According to PBEsol, the (110) surface of AlN (Fm-3m) (4.3 Å film) has a ⟨d_NN⟩ of 1.985 Å, a slab thickness between the outermost nuclei of 2.796 Å and a shortest nearest-neighbor distance of 1.970 Å.